TlCrVI₆ in P312 was studied in LDA+U+SOC, where its total magnetic moment per atom equals 0.67 μ_B/atom.

The (11-20) surface of Ti2N in P-31m (10.2 Å film) was studied in BEEF-vdW, where its electronic DOS in a window of about ±0.2 eV centered on the Fermi energy equals 1.072 states/eV per atom.

Within HSE06 hybrid DFT, the (001) surface of Ba₃Sr in Cmcm (13.7 Å thick film) is found to have a calculated band gap of 0.00 eV.

Within DFT (PBEsol), the (0001) surface of Pt₇Ag₂ in P-31m (20.7 Å thick film) is found to have a specific surface energy of 1.56 J/m^2.

scandium monotelluride in P6₃/mmc was studied in HSE06 hybrid DFT, where its electronic DOS in a window of about ±0.4 eV centered on the Fermi energy equals 0.478 states/eV per atom.

A neutral vacant Te site in La₂TeH₄ in R-3m (49-atom host supercell, chemical potentials taken from the elemental phases) was studied in DFT (PBEsol), where its ΔEf equals 3.65 eV.

Within r²SCAN+SOC, Y replacing Ru (site 1 of 2) in 9R-barium ruthenate in R-3m (substituted fraction x = 1/6) is found to have an electronic DOS in a window of about ±0.4 eV centered on the Fermi energy of 0.590 states/eV per atom.

Within GLLB-SC, Mo₄S₃Te₅ in Cm is found to have a conduction-band effective mass of 0.84 m_e.

The (110) surface of MoNi₂Zn in P4/mmm (9.3 Å thick film) was studied in BEEF-vdW, where its electronic DOS in a window of about ±0.2 eV centered on the Fermi energy equals 0.785 states/eV per atom.

Hg replacing Cd (site 2 of 2) in Cd₂Zn₃S₅ in Cm (substituted fraction x = 1/6) was studied in r2SCAN meta-GGA, where its cell length a equals 13.12 Å, its b lattice parameter equals 3.921 Å, its unit cell dimension c equals 9.681 Å, its mean distance between the dopant and its 4 nearest neighbours equals 2.550 Å and its volume change per atom equals 0.135 %.

The (010) surface of potassium dititanate in C2/m (3.8 Å thick film) was studied in DFT (PBEsol), where its ionization potential equals 4.69 eV.

C replacing P in HfRh₆SiP₃ in P-6 (C doping level: 16.7%) was studied in TASK, where its electronic DOS in a window of about ±0.4 eV centered on the Fermi energy equals 0.395 states/eV per atom.

Within DFT (PBEsol), Mn₂Fe₄PdNi₅ in P2/m is found to have a cell length a of 5.014 Å, a b lattice parameter of 3.567 Å and a unit cell dimension c of 7.935 Å.

Within r2SCAN meta-GGA, the (100) surface of Ca₂CuFeO₃Se in P4/nmm (5.7 Å thick film) is found to have an electron work function of 3.42 eV.

Nb₄O₅ in P4₂/nmc was studied in HSE03, where its electronic DOS in a window of about ±0.4 eV centered on the Fermi energy equals 0.209 states/eV per atom.

Within HSE06 hybrid DFT, the (10-11) surface of Pt₄Ag in R-3m (9.5 Å thick film) is found to have an electronic DOS in a window of about ±0.2 eV centered on the Fermi energy of 0.901 states/eV per atom.